First-principles data

crystal	space group	method	result
BaSbAs2	C2/m, no. 12	SG4	electronic DOS in a window of about ±0.2 eV centered on the Fermi energy 0.154 states/eV per atom
Ta3Cu4	I4/mmm	DFT-r2SCAN	electronic DOS in a window of about ±0.2 eV centered on the Fermi energy 0.686 states/eV per atom
SnCuAg2	P4/mmm, no. 123	r2SCAN+rVV10	E_form 0.09 eV per atom
Pb3SnNa4Br12	I4/m, no. 87	DFT-HSE06	theoretical lowest direct band-gap energy E_dir 2.303 eV